Relaxed structures from a DFT study of these cases:
- the reaction Sr* + NH3(g) → Sr(NH3)* at a top Sr atom (originally bonded to 7 F) on SrF2(111)
- the reaction Sr(NH3)* + 2 F* → Sr vacancy + SrF2(NH3)(g) at a top Sr atom (originally bonded to 7 F) on SrF2(111)
- the reaction Sr* + 2 F* → Sr vacancy + SrF2(g) at a top Sr atom (originally bonded to 7 F) on SrF2(111)
- the reaction Sr* + 2 F* + NH3(g) → Sr vacancy + SrF2(NH3)(g) at a top Sr atom (originally bonded to 7 F) on SrF2(111)
- the etch reaction SrF2(s) + NH3(g) → SrF2(NH3)(g) of bulk SrF2 (Fm-3m)
- a top Sr atom (originally bonded to 7 F) carrying 1 NH3 on SrF2(111)

They can include metastable forms and reference structures, such as a clean host or a free molecule. Learned potentials proposed many of the starting structures, and made any amorphous part.

A slab (54 F, 3 H, 1 N and 27 Sr atoms), relaxed in r2SCAN+rVV10 with the first 18 atoms held:
85
Lattice="12.2258 0 0 6.1129 10.5879 0 0 0 27.5" pbc="T T F"
F 2.039 3.528 6.001
F 6.114 3.528 6.001
F 10.19 3.528 6
F 4.077 7.057 6.001
F 8.152 7.057 6.001
F 12.227 7.057 6.001
F 6.114 10.587 6.001
F 10.19 10.587 6
F 14.265 10.586 6.001
Sr 4.076 2.352 6.808
Sr 8.152 2.352 6.808
Sr 12.227 2.352 6.808
Sr 6.114 5.881 6.809
Sr 10.189 5.881 6.808
Sr 14.265 5.881 6.808
Sr 8.152 9.41 6.808
Sr 12.227 9.41 6.808
Sr 16.302 9.41 6.809
F 2.041 1.175 7.648
F 6.113 1.173 7.65
F 4.074 4.705 7.65
F 6.117 8.233 7.65
F 10.189 8.237 7.646
F 10.189 1.177 7.655
F 8.154 4.705 7.658
F 12.227 4.705 7.657
F 14.265 8.231 7.651
F 8.149 2.349 9.283
F 4.077 2.355 9.285
F 12.231 2.35 9.285
F 6.116 5.879 9.289
F 10.19 5.881 9.282
F 14.263 5.881 9.285
F 8.15 9.411 9.282
F 12.232 9.409 9.28
F 16.303 9.413 9.287
Sr 2.042 1.177 10.123
Sr 6.117 1.175 10.123
Sr 10.193 1.182 10.139
Sr 4.076 4.708 10.126
Sr 8.163 4.698 10.141
Sr 12.217 4.7 10.139
Sr 6.113 8.233 10.126
Sr 10.189 8.235 10.123
Sr 14.265 8.233 10.123
F 0.003 -0.001 10.973
F 6.118 3.529 10.972
F 10.191 3.522 10.98
F 14.263 3.532 10.972
F 4.075 7.055 10.973
F 8.153 7.057 10.971
F 12.228 7.057 10.97
F 10.19 10.586 10.963
F 14.263 10.586 10.975
F 2.052 1.171 12.594
F 6.104 1.169 12.596
F 10.188 1.174 12.629
F 4.077 4.709 12.604
F 8.166 4.707 12.631
F 12.217 4.71 12.63
F 6.112 8.231 12.604
F 10.191 8.243 12.594
F 14.267 8.231 12.606
Sr 4.076 0.002 13.442
Sr 2.042 3.528 13.44
Sr 6.11 3.53 13.439
Sr 8.15 7.066 13.438
Sr 12.228 7.068 13.439
Sr 6.119 10.585 13.444
Sr 14.259 10.584 13.444
Sr 10.196 3.508 13.531
Sr 4.077 7.058 13.451
F 8.09 2.324 14.271
F 12.284 2.321 14.256
F 4.077 2.355 14.266
F 6.115 5.88 14.272
F 14.268 5.884 14.272
F 10.185 5.97 14.311
F 8.153 9.414 14.262
F 12.225 9.412 14.266
F 16.302 9.405 14.266
N 10.052 3.787 16.229
H 10.056 4.802 16.234
H 9.152 3.471 16.569
H 10.756 3.464 16.879

A slab (54 F, 3 H, 1 N and 27 Sr atoms), relaxed in r2SCAN+rVV10 with the first 18 atoms held:
85
Lattice="12.2258 0 0 6.1129 10.5879 0 0 0 27.5" pbc="T T F"
F 2.039 3.528 6.001
F 6.114 3.528 6.001
F 10.19 3.528 6
F 4.077 7.057 6.001
F 8.152 7.057 6.001
F 12.227 7.057 6.001
F 6.114 10.587 6.001
F 10.19 10.587 6
F 14.265 10.586 6.001
Sr 4.076 2.352 6.808
Sr 8.152 2.352 6.808
Sr 12.227 2.352 6.808
Sr 6.114 5.881 6.809
Sr 10.189 5.881 6.808
Sr 14.265 5.881 6.808
Sr 8.152 9.41 6.808
Sr 12.227 9.41 6.808
Sr 16.302 9.41 6.809
F 2.039 1.175 7.652
F 6.113 1.175 7.652
F 10.19 1.175 7.652
F 4.077 4.705 7.652
F 8.151 4.704 7.652
F 12.227 4.704 7.652
F 6.113 8.234 7.652
F 10.19 8.234 7.652
F 14.265 8.235 7.652
F 4.077 2.352 9.285
F 8.15 2.351 9.284
F 12.229 2.351 9.284
F 6.114 5.881 9.284
F 10.189 5.883 9.284
F 14.265 5.882 9.285
F 8.151 9.41 9.286
F 12.227 9.41 9.286
F 16.302 9.41 9.284
Sr 2.039 1.176 10.129
Sr 6.114 1.176 10.13
Sr 10.19 1.175 10.129
Sr 4.076 4.706 10.13
Sr 8.151 4.705 10.129
Sr 12.227 4.705 10.128
Sr 6.114 8.234 10.13
Sr 10.189 8.234 10.13
Sr 14.264 8.234 10.13
F 8.153 0 10.976
F 2.038 3.529 10.974
F 6.115 3.53 10.976
F 10.189 3.528 10.958
F 4.076 7.058 10.975
F 8.151 7.056 10.976
F 12.227 7.056 10.976
F 6.112 10.587 10.975
F 10.189 10.587 10.976
F 2.037 1.176 12.606
F 6.117 1.177 12.607
F 10.188 1.18 12.61
F 4.076 4.705 12.606
F 8.158 4.701 12.612
F 12.222 4.703 12.611
F 6.113 8.234 12.606
F 10.189 8.23 12.607
F 14.264 8.234 12.607
Sr 10.191 3.527 13.444
Sr 2.043 3.529 13.45
Sr 6.11 3.529 13.451
Sr 4.075 7.058 13.453
Sr 8.149 7.06 13.452
Sr 12.229 7.06 13.453
Sr 6.116 10.583 13.45
Sr 10.19 10.587 13.452
Sr 14.263 10.583 13.452
F 4.077 2.351 14.249
F 6.114 5.88 14.249
F 8.152 9.41 14.249
F 12.227 9.41 14.25
F 8.137 2.344 14.285
F 12.241 2.343 14.277
F 10.189 5.897 14.287
F 14.263 5.879 14.252
F 16.302 9.413 14.253
H 9.344 3.046 16.128
H 10.175 4.487 16.132
H 11.007 3.048 16.165
N 10.168 3.53 16.463

A slab (54 F, 3 H, 1 N and 27 Sr atoms), relaxed in r2SCAN+rVV10 with the first 18 atoms held:
85
Lattice="12.2258 0 0 6.1129 10.5879 0 0 0 27.5" pbc="T T F"
F 2.039 3.528 6.001
F 6.114 3.528 6.001
F 10.19 3.528 6
F 4.077 7.057 6.001
F 8.152 7.057 6.001
F 12.227 7.057 6.001
F 6.114 10.587 6.001
F 10.19 10.587 6
F 14.265 10.586 6.001
Sr 4.076 2.352 6.808
Sr 8.152 2.352 6.808
Sr 12.227 2.352 6.808
Sr 6.114 5.881 6.809
Sr 10.189 5.881 6.808
Sr 14.265 5.881 6.808
Sr 8.152 9.41 6.808
Sr 12.227 9.41 6.808
Sr 16.302 9.41 6.809
F 2.04 1.175 7.649
F 6.113 1.174 7.649
F 10.19 8.235 7.648
F 10.19 1.176 7.656
F 4.077 4.706 7.651
F 8.153 4.704 7.656
F 12.226 4.704 7.656
F 6.114 8.233 7.651
F 14.265 8.233 7.651
F 4.077 2.354 9.282
F 8.15 2.35 9.285
F 12.229 2.351 9.285
F 6.116 5.881 9.286
F 10.189 5.883 9.285
F 14.263 5.881 9.286
F 8.151 9.408 9.282
F 12.229 9.408 9.284
F 16.303 9.412 9.285
Sr 2.04 1.176 10.123
Sr 6.114 1.176 10.124
Sr 10.191 1.185 10.14
Sr 4.077 4.706 10.125
Sr 8.159 4.7 10.139
Sr 12.219 4.699 10.14
Sr 6.114 8.233 10.125
Sr 10.189 8.234 10.124
Sr 14.267 8.232 10.125
F 4.077 0 10.963
F 2.04 3.53 10.971
F 6.115 3.529 10.973
F 10.188 3.529 10.977
F 4.078 7.057 10.974
F 8.152 7.057 10.975
F 12.228 7.055 10.973
F 6.114 10.587 10.971
F 14.268 10.586 10.972
F 2.048 1.171 12.594
F 6.105 1.169 12.595
F 10.196 1.184 12.631
F 4.077 4.708 12.605
F 8.152 4.702 12.627
F 12.226 4.695 12.628
F 6.111 8.234 12.605
F 10.191 8.248 12.595
F 14.27 8.232 12.604
Sr 4.078 -0.001 13.443
Sr 2.047 3.526 13.441
Sr 6.111 3.526 13.444
Sr 4.078 7.058 13.449
Sr 8.154 7.062 13.445
Sr 12.229 7.062 13.439
Sr 6.121 10.583 13.44
Sr 14.263 10.584 13.44
Sr 10.181 3.538 13.53
F 8.093 2.314 14.276
F 12.298 2.311 14.304
F 4.078 2.35 14.265
F 6.113 5.883 14.268
F 10.193 5.948 14.265
F 14.267 5.881 14.269
F 8.154 9.411 14.266
F 12.229 9.41 14.264
F 16.304 9.413 14.274
N 10.289 3.361 16.236
H 11.174 2.883 16.367
H 9.552 2.764 16.592
H 10.301 4.205 16.794

A molecule (2 F, 3 H, 1 N and 1 Sr atoms), relaxed in r2SCAN+rVV10:
7
pbc="F F F"
Sr -0.442 -1.579 -0.276
F -2.289 -1.788 -1.31
F -0.183 -0.944 1.784
N 0.662 0.851 -0.204
H 0.537 0.676 0.798
H 0.092 1.653 -0.446
H 1.624 1.132 -0.347
